SevenNet-0 (machine-learned potential) predicts that the neutral O interstitial in tetragonal MgSc₂Zn in P4/mmm (pure-element reservoirs, 32-atom supercell) has a ΔEf of -4.99 eV.

MS-PBEl gives hexagonal Y₃Ag₃Si₂Ge (101̄0) in P6̄2m (12.1 Å slab) an electron work function of 2.67 eV.

LDA gives Pb substituting for Mg in Mg3Y3Au2Al in P31m (1 in 9) a DOS within ~0.4 eV of EF of 0.553 states/eV per atom.

r²SCAN predicts that rhombohedral InCoF₆ in R3̄ has an a-axis lattice constant of 5.103 Å and a lattice parameter c of 13.91 Å.

SevenNet-0 (machine-learned potential) gives a neutral vacancy on the La sublattice in rhombohedral Ba₃MgLa₃Se₈ in R3̄m (pure-element reservoirs, 30-atom supercell) a ΔEf of 5.05 eV.

r²SCAN predicts that cubic MgLa₂Zn (110) in Fm3̄m (5.4 Å slab) has an electron work function of 3.13 eV.

HSE predicts that monoclinic HgZnSe₂ (010) in Cm (8.3 Å slab) has an electron affinity (EA) of 4.19 eV.

HSE gives orthorhombic V₃AsN (110) in Cmcm (11.7 Å slab) (remark: doubtful: the cells may differ in a second way, such as a distortion that only some of them made, so their differences needn't come from the stated change) a DOS within ~0.2 eV of EF of 0.377 states/eV per atom.

HSE12s gives the (100) surface of MnFe2Pt in I4/mmm (7.2 Å film) (remark: not the ground state; doubtful: it includes the strain energy of another functional's geometry) a surface energy of 1.37 J m-2.

GGA-PBEsol gives tetragonal LaZr₂Ir₂ (100) in I4/mmm (4.5 Å slab) an electron work function of 3.46 eV.

TASK gives double perovskite strontium aluminum tantalate in Fm3̄m a theoretical largest spacing between adjacent energy levels near the Fermi level of 4.723 eV and a theoretical HOMO-LUMO gap of 4.723 eV.

HSE gives a neutral Pd-on-Ni antisite defect (next to 12 Ni) in cubic PdNi₇ in Fm3̄m (32-atom host supercell) (remark: doubtful: the run may have ended in a false, metastable or unconverged electronic or spin state) a DOS within ~0.4 eV of EF of 0.390 states/eV per atom, a spin polarisation in the vicinity of the Fermi level of -56.76 %, a net spin magnetic moment per cell of 25.78 μ_B and a highest spin magnetic moment among all atomic sites of 1.016 μ_B.

HSE gives a Li dopant on a Pd site in hexagonal PdCu₂Sn₂ in P6̄m2 (site fraction 1/6) a DOS within ~0.4 eV of EF of 0.265 states/eV per atom.

optB88-vdW predicts that a Lu dopant on a Ca site in hexagonal CaCdPH in P6₃mc (site fraction 1/8) (remark: doubtful: it includes the strain energy of another functional's geometry) has a substitution energy of 1.10 eV.

GGA-PBEsol predicts that orthorhombic TiTaAl₄ (010) in Cmcm (6.1 Å slab) has an electron work function of 4.27 eV.

LDA predicts that ScSe in P63/mmc has a DOS within ~0.4 eV of EF of 0.697 states/eV per atom.